DFT results

[r²SCAN] Zn₃S₂Te in P6₃mc: calculated bandgap energy = 0.81 eV